r²SCAN + T-matrix and Boltzmann transport gives a Hf substitutional on Ge (Hf_Ge) in argutite (germanium dioxide) (1e20 neutral defects per cm³ at 300 K, in the relaxation time approximation) (remark: this method missed its lab check) a vibrational frequency below which modes carry 50% of the phonon heat flux of 4.3 THz and a phonon MFP at 50% thermal conductivity accumulation of 44 nm. r²SCAN + T-matrix and Boltzmann transport predicts that a Zn interstitial (Zn_i) in zinc blende silicon carbide (charge state +2, free-carrier scattering neglected, defect concentration 1 × 10²⁰ cm⁻³, T = 300 K, RTA) (remark: this method missed its lab check on dopants that give free carriers; the defect's scattering is probably a little low; may not be converged in the phonon mesh) has a vibrational frequency below which modes carry 50% of the phonon heat flux of 2.0 THz and a phonon MFP at 50% thermal conductivity accumulation of 2700 nm. PBEsol (partly with r²SCAN force constants) + T-matrix and Boltzmann transport gives a substitutional In atom (In_C) in C (carbon) (Fd-3m, #227) (RTA at 300 K, q = +1, S = 2/2, n_def = 1×10²⁰ cm⁻³, without phonon–carrier scattering) (remark: the same calculation in r2SCAN missed its lab check on dopants that give free carriers; leaves out scattering by the defect's spin or reorientation; rough, as its spin state depends on the k-points) a vibrational frequency below which modes carry 50% of the phonon heat flux of 12 THz and a phonon MFP at 50% thermal conductivity accumulation of 96 nm. r²SCAN + T-matrix and Boltzmann transport predicts that a N substitutional on Ge (N_Ge) in zinc blende Ge0.5Si0.5 (1×10²⁰ cm⁻³ of off-center nitrogen in the -1 charge state, ordered host model, no scattering by free electrons or holes, within the RTA at 300 K) (remark: this method missed its lab check on dopants that give free carriers; the real, disordered material conducts heat much less well; its structure depends on the supercell's size) has a vibrational frequency below which modes carry 50% of the phonon heat flux of 1.4 THz and a phonon MFP at 50% thermal conductivity accumulation of 190 nm. PBEsol (partly with r²SCAN force constants) + T-matrix and Boltzmann transport predicts that a Sb substitutional on Ga (Sb_Ga) in 3C-gallium phosphide (charge state +2, free-carrier scattering neglected, defect concentration 1 × 10²⁰ cm⁻³, T = 300 K, RTA) (remark: the same calculation in r2SCAN missed its lab check on dopants that give free carriers; the defect's scattering is probably a little low) has a vibrational frequency below which modes carry 50% of the phonon heat flux of 1.6 THz and a phonon MFP at 50% thermal conductivity accumulation of 550 nm. HSE06 (partly with r²SCAN force constants) + T-matrix and Boltzmann transport gives an Y substitutional on Ga (Y_Ga) in ZnInGaO4 (indium gallium zinc oxide) (R3m, #160) (ordered crystal model, 1E20/cm3 uncharged defects, 300 K, relaxation-time approx.) (remark: the same calculation in r2SCAN missed its lab check; the real, disordered material conducts heat much less well) a vibrational frequency below which modes carry 50% of the phonon heat flux of 1.7 THz and a phonon MFP at 50% thermal conductivity accumulation of 210 nm. HSE06 (partly with r²SCAN force constants) + T-matrix and Boltzmann transport predicts that an Au substitutional on Ga (Au_Ga) in wurtzite gallium nitride (RTA at 300 K, q = +1, S = 3/2, n_def = 1×10²⁰ cm⁻³, without phonon–carrier scattering) (remark: the same calculation in r2SCAN missed its lab check on dopants that give free carriers; the defect's scattering is probably a little low; leaves out scattering by the defect's spin or reorientation; from a small supercell, whose images affect the defect strongly) has a vibrational frequency below which modes carry 50% of the phonon heat flux of 3.0 THz and a phonon MFP at 50% thermal conductivity accumulation of 200 nm. HSE06 (partly with r²SCAN force constants) + T-matrix and Boltzmann transport predicts that a H substitutional on N (H_N) in wurtzite aluminum nitride (uncharged, H shifted off its lattice site, akin to an interstitial next to a vacancy, 1E20 defects per cm³, temperature 300 K, relaxation-time approx.) (remark: the same calculation in r2SCAN missed its lab check) has a vibrational frequency below which modes carry 50% of the phonon heat flux of 3.3 THz and a phonon MFP at 50% thermal conductivity accumulation of 230 nm.